Simulation summary

BaGeP2 [I-42d] by PBEsol+D3(BJ) => volume 24.4 Å³ per atom
CBiO3 [No. 166] by r²SCAN+D3(BJ) => volume 13.5 Å³ per atom
Ca-Ga-Sn compound CaGa2Sn [No. 62] by r²SCAN => volume 23.6 Å³ per atom
vanadium aluminum nitride (V2AlN) [No. 166] by PET-OMat-S (machine-learned potential) => volume 12.0 Å³ per atom
Sc-Zr-Ru compound ScZr3Ru4 [No. 166] by MACE-MPA-0 (machine-learned potential) => volume 17.3 Å³ per atom
Nb-Co-Cu compound Nb2Co3Cu [No. 40] by r²SCAN => volume 13.2 Å³ per atom
Cs2LiAgBr2Cl2 [No. 25] by MACE-MPA-0 (machine-learned potential) => volume 34.3 Å³ per atom
Ga2GeS [No. 122] by r²SCAN => volume 22.1 Å³ per atom
Au-Cu-Sn compound Au8CuSn2 [No. 12] by HSE06 => volume 18.8 Å³ per atom
tantalum niobium germanide (TaNb2Ge6) [No. 21] by PET-OMAD-S (machine-learned potential) => volume 15.8 Å³ per atom
TaTe2Se2 [Pma2] by r²SCAN => volume 26.6 Å³ per atom
titanium ruthenium bismuth arsenide (Ti2Ru3BiAs) [No. 8] by PET-OMAD-S+D3(BJ) (machine-learned potential) => volume 15.7 Å³ per atom